## fluorinated monoclinic HfO2(-111), with 18.3 F per nm², one impact of a neutral 35 eV Ar atom, incident along the normal, aimed at a point 0.1 Å from the highest atom, which is F, on a line that passes 0.08 Å from F 1.8 Å above the top and 0.69 Å from Hf at the top, slab at 0 K
r2SCAN+rVV10 on r2SCAN geometries results
remark: not checked against measurements; one trajectory, not a mean
net energy change of the relaxed slab plus any departed species at rest, relative to the pristine slab and the free projectile: 8.22 eV

## clean Al(100) surface, one impact of a neutral 25 eV Ar atom, arriving at 90° to the surface plane, directed at a point 0.1 Å from the highest aluminum atom, line of approach 0.10 Å from top Al and 1.90 Å from Al 2.1 Å down from the top, target at 0 K
PBEsol on r2SCAN geometries results
remark: not checked against measurements; one trajectory, not a mean
net energy change of the relaxed slab plus any departed species at rest, relative to the pristine slab and the free projectile: 1.19 eV